We ran r2SCAN on Re on C's site in C in Fd-3m (charge +1, 2 unpaired electrons) and found that its on-site force constant of Re (in any direction) is 52.8 eV/Å².